Computed values

With TASK on r2SCAN geometries, we obtain for diamond-structure Ge (Fd-3m) in which As replaces 1.85% of the atoms (N_As = 8.1×10²⁰ cm⁻³) (neutral dopants in a periodic supercell, undoped r2SCAN lattice parameters, without SOC, CBM taken at L) (remark: the same calculation in HSE06 missed its lab check; the sampled k-points may miss some valleys) a m*e,opt of 0.174 m₀ and a bare plasma frequency ωp of 2.53 eV. Calculations on monoclinic Ga2O3 (β phase, C2/m) with a substitutional H density of 9.5×10²⁰/cm³ (1.67% of the O lattice sites) (charge-neutral periodic doping, site bonded to 3 gallium atoms (1 tetrahedral), cell fixed to the undoped r2SCAN lattice, dopant site symmetry m, no spin-orbit interaction) with HSE06 on r2SCAN geometries (remark: this method missed its lab check; another form is close in energy, and other methods may prefer it) yield a m*e,opt of 0.491 m₀ and a bare plasma frequency ωp of 1.64 eV. Calculations on 7.6×10²⁰ cm⁻³ Bi-doped SiC (polytype 3C, F-43m, C-site dopant fraction 1.56%) (without spin-orbit coupling, periodic arrangement of neutral dopant atoms, undoped bulk r2SCAN cell dimensions) with LAK on r2SCAN geometries (remark: the same calculation in HSE06 missed its lab check; the mass is rough, as the band is strongly mixed) yield a m*e,opt of 0.341 m₀ and a bare plasma frequency ωp of 1.75 eV. Calculations on 3C-SiC (space group F-43m) doped with 3.0×10²¹ cm⁻³ As occupying 6.25% of the C sites (without spin-orbit coupling, periodic arrangement of neutral dopant atoms, undoped bulk r2SCAN cell dimensions) with TASK on r2SCAN geometries (remark: the same calculation in HSE06 missed its lab check) yield a m*e,opt of 0.376 m₀ and a bare plasma frequency ωp of 3.33 eV. Calculations on GaN (space group P63mc) doped with 2.7×10²¹ cm⁻³ Sn (6.25% of the Ga sublattice) (without spin-orbit coupling, periodic arrangement of neutral dopant atoms, undoped bulk r2SCAN cell dimensions) with r²SCAN (remark: the same calculation in HSE06 missed its lab check) yield a m*e,opt of 0.727 m₀ and a bare plasma frequency ωp of 2.28 eV. Calculations on the P42/mnm phase of SnO2 in which tungsten substitutes for 3.12% of the tin atoms (8.6×10²⁰ dopants per cm³) (without spin-orbit coupling, periodic arrangement of neutral dopant atoms, undoped bulk r2SCAN cell dimensions) with r²SCAN (remark: the same calculation in HSE06 missed its lab check) yield a m*e,opt of 0.391 m₀ and a bare plasma frequency ωp of 1.74 eV. With LAK on r2SCAN+rVV10 geometries, we obtain for Re-doped 2H-MoSe2 (P63/mmc) with 3.12% of Mo sites substituted (5.0×10²⁰ cm⁻³) (layered bulk, neutral dopants in a periodic supercell, undoped r2SCAN+rVV10 lattice parameters, without SOC) (remark: the same calculation in HSE06 missed its lab check; the mass is rough, as the band is strongly mixed; the sampled k-points may miss some valleys) a m*e,opt of 0.681 m₀ and a bare plasma frequency ωp of 1.01 eV. With r²SCAN, we obtain for ZnO (P63mc) with Nb on 2.78% of the Zn sites (1.2×10²¹ cm⁻³) (periodic array of neutral dopants, at the undoped r2SCAN lattice, site symmetry m, no spin-orbit coupling) (remark: the same calculation in HSE06 missed its lab check; another form is close in energy, and other methods may prefer it; the mass is rough, as the band is strongly mixed; dopant states pin the Fermi level, so the carrier count is an estimate) a m*e,opt of 0.587 m₀ and a bare plasma frequency ωp of 1.89 eV.